Simulation summary

Task: estimate the DD-PBE0 on HSE06 geometries result for interstitial Cu in α-quartz SiO2 in P3221 (charge 0, spin 1/2, about C2 symmetry, nucleus: O with 2 Si at 1.60 to 1.71 Å, 2.5 Å from the atom with the most spin, mean of 2 alike) (remark: this charge is never the stable one).
Answer: a_iso(¹⁷O) -137 MHz, uniaxial hyperfine constant b of the oxygen-17 nucleus (A∥ = a + 2b) -24.5 MHz, ¹⁷O quadrupolar coupling constant CQ -4.78 MHz and integrated spin magnetization in the atom's Voronoi volume 0.153 electrons

Task: estimate the transition-state theory on optB88-vdW//r2SCAN+rVV10 result for the reaction O-[C3H9Si]* + Ru(EtCp)2 → O-Ru(EtCp)* + [C3H9Si]EtCp (Ru(EtCp)2 = bis(ethylcyclopentadienyl)ruthenium) at a full inhibitor layer of (dimethylamino)trimethylsilane (bound by SiMe3(NMe2) + H* → SiC3H9* + C2H7N; 3.9 per nm²) on amorphous Ta2O5 with 4.7 OH per nm² (1.27 nm² cell, gas at 10 Pa) (remark: not checked against measurements; crowded by its periodic images; from a constrained structure, not a true saddle; one patch of a glass that a learned potential made; the final products' energy is unknown; the slab has a lower form; with estimated vibrations).
Answer: log10 of the net rate per site in s⁻¹ at 150 °C, ignoring competing reactions -69.2, log10 of the net rate per site in s⁻¹ at 250 °C, ignoring competing reactions -56.4 and log10 of the net rate per site in s⁻¹ at 350 °C, ignoring competing reactions -47.7

Task: estimate the DFT-HSE06 result for rhodium in an interstitial position (Rh_i) in silicon-I (in its lowest form at each charge).
Answer: lowest eigenvalue of the elastic dipole tensor in charge state 0 (positive for lattice expansion) 0.5 eV, intermediate principal elastic dipole component, charge 0 (sign convention: positive = expansive) 2.3 eV and largest principal value of the elastic dipole tensor in charge state 0 (positive for lattice expansion) 4.7 eV

Q: What does HSE06 on r2SCAN+rVV10 geometries give for polar orthorhombic Hf0.5Zr0.5O2 (space group 29) with cation-site Er at 6.25% and compensating O vacancies on 1.56% of the O sublattice (stress-free, one quasi-random Hf15Zr15Er2O63 cell, uniform polarization reversal with oxygen crossing the cation planes, through Pbcm) (remark: not checked against measurements)?
A: The polarisation switching barrier is 177.5 meV per formula unit.

Q: What does ωB97M-V//ωB97X-D3(BJ) give for the gas-phase dissociative ionization e⁻ + Zr(OiPr)2 → Zr(OiPr)⁺ + OiPr + 2 e⁻ (remark: not checked against measurements; a ground state's spin is unsure; spin-contaminated)?
A: The thermodynamic threshold (T = 0 K) is 10.84 eV.

Q: What does CCSD(T)//ωB97X-D3(BJ) give for the gas-phase dissociative ionization e⁻ + BMe3(NH3) → BMe3⁺ + NH3 + 2 e⁻ (remark: not checked against measurements)?
A: The thermodynamic threshold (T = 0 K) is 10.52 eV.

Task: estimate the ωB97M(2)//PBE0-D3(BJ) result for the gas-phase reaction Be(OiPr)2 → Be(OiPr) + OiPr (remark: not checked against measurements).
Answer: ΔH_diss(298 K) of the bond 510.3 kJ mol⁻¹

Q: What does DFT-HSE06 give for Fe on Si's site in Si2N2O in Cmc21 (charge -2, spin 2, about C1 symmetry, nucleus: Si with 1 O at 1.56 Å and 3 N at 1.74 to 1.75 Å, 3.13 Å from the atom with the most spin)?
A: The integrated spin magnetization in the atom's Voronoi volume is 0.011 electrons, the s-orbital spin population in the atom's PAW sphere is 0.002 electrons, the p-projected spin magnetization within the atom's PAW sphere is 0.004 electrons and the d-projected spin magnetization within the atom's PAW sphere is 0.004 electrons.

Q: What does RPBE + harmonic transition-state theory on rescaled rev-vdW-DF2 geometries and vibrations give for diffusion of subsurface O toward the Rh(111) surface (the most weakly bound atom of an adsorbed layer of 10.6 O atoms/nm² (6 per cell), with the others left on the surface, from its most stable site 2.15 to 4.3 Å deep to that up to 2.15 Å deep) (remark: not checked against measurements)?
A: The common logarithm of the first-order rate constant (s⁻¹) at 200 °C is -1.1, the common logarithm of the first-order rate constant (s⁻¹) at 300 °C is 1.4 and the common logarithm of the first-order rate constant (s⁻¹) at 400 °C is 3.1.

Q: What does rev-vdW-DF2 give for an ordered monolayer of the phosphonic acid C12H27O3P (R-PO(OH)2 → RPO3H* + ½ H2, R = dodecyl) on bare (111)-oriented iridium surface (4.49 molecules per nm², 2 per cell) (remark: not checked against measurements)?
A: The work function of the surface without the monolayer is 5.78 eV.

Q: What does DFT-r2SCAN give for an O atom (bonded to 1 In and 3 Zn; 2.39 Å from the defect) at interstitial H (charge +1; as a hydroxyl; nearest metals Zn at 2.3 Å, Zn at 2.4 Å, Zn at 2.4 Å, Zn at 2.5 Å and Zn at 2.9 Å) in amorphous In-Zn mixed oxide with a molar In-to-Zn ratio of 1:5 (remark: such values missed their lab check; a learned potential made the glass; includes a lasting rearrangement of the glass)?
A: The ¹⁷O NMR quadrupolar coupling parameter C_Q is 1.66 MHz and the electric field gradient asymmetry parameter is 0.66.

Task: estimate the HSE06-D3//r2SCAN+rVV10 result for hexafluoroacetylacetone (enol) adsorbed on hydroxylated monoclinic ZrO2(-111), with 4.5 bridging OH per nm² (coverage 0.75 per nm², reacted: split into C5HO2F6 (on Zr) and H (on O), 1 O-H bond opened) (remark: not checked against measurements; other products may be lower).
Answer: reaction energy for chemisorption from the gas, with reaction at the surface (negative = exothermic) -2.03 eV

Task: estimate the rev-vdW-DF2 result for W_6 cluster on the clean α-MoO3(010) surface (lowest form found, unreacted with the surface) (remark: the same calculation in r2SCAN+rVV10 missed its lab check; an atom lies within the surface; a larger cell may hold a lower, longer shape; rests on an intact structure that is metastable against reacting with the surface).
Answer: energy required to break up into separate 4- and 2-atom clusters on the surface -2.01 eV

Q: What does ωB97M-V//ωB97X-D3(BJ) give for gaseous LaCl3(NCMe) (name: (acetonitrile)trichlorolanthanum) (remark: not checked against measurements)?
A: The vertical ionization potential is 10.51 eV, the adiabatic ionisation energy is 9.37 eV, the VEA is 0.26 eV, the EA (adiabatic) is 1.26 eV and the vertical electron detachment energy of the anion is 2.82 eV.

Q: What does B3LYP-D4/C-PCM give for Mo–O bond cleavage in MoO2(OH)-OMoO2OH (MoO3 cluster model) by acetic acid in aqueous solution (3 further explicit waters, etchant at 1 mol/L, a path on which the metal first binds the new group) (remark: this method missed its lab check; rough, as its top isn't a saddle; B3LYP-D4 and ωB97M-V disagree, so the saddle may be misplaced; the metal has fewer neighbors than in many solids, so may react far more easily than its film; the metal may hold too few waters; ωB97M-V's barriers on metals are below measured ones; forms with a further bridge, which can be much lower, were left out)?
A: The free energy rise between the two structures that determine the ωB97M-V barrier (25 °C) is 28.2 kJ mol⁻¹.

Task: estimate the transition-state theory on optB88-vdW//r2SCAN+rVV10 result for the reaction C4H10O3P* + H2 → BuPO3H2 + H* at a full inhibitor layer of butylphosphonic acid (bound by BuPO3H2 → PC4H10O3* + ½ H2; 5.4 per nm²) on W (110), bare (1.48 nm² cell, gas at 10 Pa) (remark: r2SCAN+rVV10 missed its lab check on layers' densities and losses).
Answer: kB T² d ln k/dT for the reaction from the adsorbed state at 250 °C 1.38 eV, decadic logarithm of the rate coefficient in s⁻¹ for reaction out of the adsorbed state at 250 °C -0.3, decadic logarithm of the reverse reaction rate constant, k in s⁻¹, at 250 °C 9.6, Ea for desorption of the gaseous product (Arrhenius, 250 °C) 1.80 eV, log10[k_des(product) (s⁻¹)] at 250 °C 4.9 and base-10 logarithm of the reactive sticking coefficient, 250 °C -22.3